{"compound": "amorphous Al₂O₃ (7.2 F nm⁻²)", "system": "reaction Al* + F* + Ga(NMe2)3(g) → Al(NMe2)* + GaF(NMe2)2(g) at a top Al atom (originally bonded to 2 O and 2 F), 1.11 nm² surface cell", "method": "rev-vdW-DF2//r²SCAN+rVV10", "remark": "not checked against measurements; one patch of a glass that a learned potential made; the surface is metastable, as it has a lower form", "ligand-uptake reaction energy [eV]": 0.24}
{"compound": "HfF₄ (100) with one HfF₄ unit added", "system": "reaction HfCl* + F* + SiCl4(g) → HfCl2* + SiFCl3(g) at the added Hf atom (originally bonded to 6 F), 1.52 nm² surface cell", "method": "r²SCAN+rVV10", "remark": "not checked against measurements", "ligand-uptake reaction energy [eV]": -0.27}
{"compound": "clean monoclinic HfO₂(1̄11) surface", "system": "reaction Hf(CF3COO)3* + CF3COOH(g) → Hf(CF3COO)4* + H* (on O) at a top Hf atom (originally bonded to 6 O), 1.31 nm² surface cell", "method": "rev-vdW-DF2//r²SCAN+rVV10", "remark": "not checked against measurements; a state may be metastable", "ligand-uptake reaction energy [eV]": -0.79}
{"compound": "amorphous HfO2 with 6.7 F per nm²", "system": "reaction Hf(OCH3)3* + F* + CH3OH(g) → Hf(OCH3)4* + HF(g) at a top Hf atom (originally bonded to 5 F and 1 O), 1.19 nm² cell", "method": "ωB97M-V//r²SCAN+rVV10", "remark": "not checked against measurements; one patch of a glass that a learned potential made; the surface is metastable, as it has a lower form", "ligand-uptake reaction energy [eV]": 0.25}
{"compound": "β-Si₃N₄(0001) at a coverage of 6.0 F nm⁻² plus 6.0 NH nm⁻²", "system": "reaction Si* + F* + Al(CH3)3(g) → Si(CH3)* + AlF(CH3)2(g) at a top Si atom (originally bonded to 3 N and 1 F), 1.50 nm² surface cell", "method": "rev-vdW-DF2//r²SCAN+rVV10", "remark": "not checked against measurements", "ligand-uptake reaction energy [eV]": -0.46}
{"compound": "a-HfF₄", "system": "reaction Hf* + F* + SiBr4(g) → HfBr* + SiFBr3(g) at a top Hf atom (originally bonded to 6 F), 1.39 nm² surface cell", "method": "HSE06-D3(BJ)//r²SCAN+rVV10", "remark": "not checked against measurements; one site of one small amorphous model", "ligand-uptake reaction energy [eV]": -0.34}
{"compound": "α-AlF3(01-12) at its fivefold site", "system": "reaction Al(hfac)* + F* + Hhfac(g) → Al(hfac)2* + HF(g) at a top Al atom (originally bonded to 5 F), 1.92 nm² cell", "method": "RPBE//r²SCAN+rVV10", "remark": "not checked against measurements; a state may be metastable", "ligand-uptake reaction energy [eV]": 3.00}
{"compound": "LaF₃ (0001) surface", "system": "reaction La(NMe2)* + F* + Ga(NMe2)3(g) → La(NMe2)2* + GaF(NMe2)2(g) at a top La atom (originally bonded to 9 F), 1.33 nm² surface cell", "method": "r²SCAN+rVV10", "remark": "not checked against measurements; a state may be metastable", "ligand-uptake reaction energy [eV]": 1.01}
{"compound": "fluorine-passivated wurtzite ZnO(101̄0) with 11.9 fluorine atoms per nm²", "system": "reaction Zn* + F* + Zn(C2H5)2(g) → Zn(C2H5)* + ZnF(C2H5)(g) at a top Zn atom (originally bonded to 4 F and 1 O), 1.34 nm² surface cell", "method": "HSE06-D3(BJ)//r²SCAN+rVV10", "remark": "not checked against measurements; the surface is metastable, as it has a lower form", "ligand-uptake reaction energy [eV]": 0.29}
{"compound": "β-ZrF4(-111)", "system": "reaction Zr(PMe3)* + PMe3(g) → Zr(PMe3)2* at a top Zr atom (originally bonded to 6 F), 1.80 nm² cell", "method": "ωB97M-V//r²SCAN+rVV10", "remark": "not checked against measurements; a state may be metastable", "ligand-uptake reaction energy [eV]": -0.67}
{"compound": "InF₃ (011̄2) surface", "system": "reaction InBr2* + F* + HBr(g) → InBr3* + HF(g) at a top In atom (originally bonded to 6 F), 1.17 nm² surface cell", "method": "HSE06-D3(BJ)//r²SCAN+rVV10", "remark": "not checked against measurements; a state may be metastable", "ligand-uptake reaction energy [eV]": -0.17}
{"compound": "clean In₂O₃(111), bixbyite (D5_3) structure", "system": "reaction InCl3(NH3)* + NH3(g) → InCl3(NH3)2* at a top In atom (originally bonded to 5 O), 1.78 nm² surface cell", "method": "RPBE//r²SCAN+rVV10", "remark": "not checked against measurements; a state may be metastable", "ligand-uptake reaction energy [eV]": -0.60}
{"compound": "β-Ga₂O₃(010) slab with a fluorinated surface holding 11.6 F per nm²", "system": "reaction GaH* + F* + SiH4(g) → GaH2* + SiH3F(g) at a top Ga atom (originally bonded to 3 F and 2 O), 1.37 nm² surface cell", "method": "r²SCAN+rVV10", "remark": "not checked against measurements; a state may be metastable; the surface is metastable, as it has a lower form", "ligand-uptake reaction energy [eV]": 0.44}
{"compound": "MgCl₂ (101̄4) surface", "system": "reaction Mg(THF)* + THF(g) → Mg(THF)2* at a top Mg atom (originally bonded to 5 Cl), 1.56 nm² surface cell", "method": "r²SCAN+rVV10", "remark": "not checked against measurements; a state may be metastable", "ligand-uptake reaction energy [eV]": -0.42}